Si0.5Ge0.5(100)-(2×1) with Cl-capped dimers (one Cl per dimer atom) and adsorbed TaCl5, associative (non-dissociative) adsorption at 0.82 nm⁻² by r²SCAN+rVV10 (remark: one random arrangement of the alloy) -> shortest bond from adsorbate Ta to surface Cl 2.89 Å, largest change in Ta-Cl bond length on adsorption 0.055 Å